Within r2SCAN, an O atom (bonded to 1 In, 1 Ga and 1 Zn; 3.31 Å from the defect) at an O vacancy holding one H (charge +1; as H on metal; the missing O was bonded to 2 In and 1 Ga; nearest metals Ga at 1.9 Å, In at 2.4 Å, In at 2.9 Å, Zn at 3.3 Å and Zn at 4.0 Å) in InGaZnO4 (amorphous, low density, 4.75 g/cm³) (remark: not checked against measurements; a learned potential made the glass; without the cell's charged background, about 0.2 eV higher per unit of positive charge; with the core hole its sign may differ) is found to have an O 1s BE shift (initial state only) vs. mean O BE of the defect-free film of 0.27 eV and an initial-state O 1s core-level shift (CLS) from the same atom's binding energy in the pristine structure of 0.01 eV.